DFT results

formula; system; theory; remark; result
amorphous InGaZnO4 (cooled at 270 K/ps); "In atom (bonded to 5 O; 2.75 Å from the defect) at an O vacancy holding one H (charge +1; as H on metal; the missing O was bonded to 2 In and 2 Ga; nearest metals Ga at 1.9 Å, In at 2.2 Å, Ga at 2.6 Å, In at 2.8 Å and In at 3.5 Å)"; r²SCAN; "such values missed their lab check, which had only other elements; a learned potential made the glass"; "nuclear quadrupole interaction constant C_Q(¹¹⁵In) 243 MHz; η (EFG) 0.73"
dehydrated amorphous SiO₂ surface exposing strained silicon atoms and bearing 1.4 free OH groups per square nanometer; C atom (bonded to 3 C) of intact adsorbed benzaldehyde, surface coverage 0.69 nm⁻²; r2SCAN on r2SCAN+rVV10 geometries; "one small patch, and a learned potential made the glass; the surface is metastable, as it has a lower form; at best metastable, as a reacted form is lower"; "Bader effective charge of carbon in the ground state 0.00 e; final-state partial charge on C from Bader analysis, including the charge of the core hole -1.27 e; screening electrons gained by the adsorbate with the core hole (Bader count, which overstates charge transfer) 0.13"